Computed values

formula, system, functional, remark, result
O-precovered Mo(110) (10.7 × 10¹⁴ O cm⁻²): H2* → 2 H*, simulation cell of 1.12 nm² in the surface plane, optB88-vdW//rev-vdW-DF2, the same calculation in rev-vdW-DF2 missed its lab check on clean surfaces' barriers; the layer rearranges into a lower form than its reference; the layer has a lower arrangement that the search missed, reverse E_a relative to isolated adsorbed products 0.86 eV
reaction H2* → 2 H* on Ru(0001) precovered with 1.9 PhEt per nm², "1.59 nm² cell, PhEt: ethylbenzene", rev-vdW-DF2, this method missed its lab check on clean surfaces' barriers, reverse E_a relative to isolated adsorbed products 0.74 eV; transition-state energy relative to the gas-phase reactant -0.34 eV
reaction C2H2* → 2 CH* on Si-terminated tetragonal MoSi2(112) precovered with 7.3 Si per nm², simulation cell of 1.24 nm² in the surface plane, optB88-vdW//rev-vdW-DF2, "the same calculation in rev-vdW-DF2 missed its lab check on clean surfaces' barriers; the barrier may be too high, as the path starts above the reactants' lowest state; the surface itself rearranges; counts from the reactant's rearranged layer; the top may be too high, as its layer is in a higher form than the reactant's; the search may have missed a lower arrangement of the layer", reverse E_a relative to isolated adsorbed products 1.71 eV; transition-state energy relative to the gas-phase reactant -0.55 eV; difference in gas-referenced transition-state energy between the covered and clean surfaces (covered − clean) 0.61 eV
surface reaction SiH2Cl2* → SiHCl2* + H* on the silicon-terminated (111) face of C54-phase TiSi2 at an initial N(CH3)2 coverage of 3.7 per nm², simulation cell of 1.36 nm² in the surface plane, rev-vdW-DF2, "this method missed its lab check on clean surfaces' barriers; the layer rearranges into a higher form than its reference, and a lower one may exist", reverse E_a relative to isolated adsorbed products 0.84 eV; transition-state energy relative to the gas-phase reactant 0.02 eV